Formula	Space group	System	Functional	d_max from Pd to its first coordination shell [angstrom]	Relative volume change [%]
Ru2PdNi3GeSi2	Ama2	1.5 GPa	r²SCAN	3.098	-0.650